Computed values

Compound	Space group	System	Theory	Surface energy [J/m²]
CsCl-type OsSi	-	(211) slab	r2SCAN meta-GGA	2.20
CrB-type NbB	-	(001) slab	r2SCAN meta-GGA	3.32
YRu3B2	P6/mmm	(20-21) surface	r2SCAN meta-GGA	2.30
Pd4AuB	C2/m	(100) slab	r2SCAN meta-GGA	1.48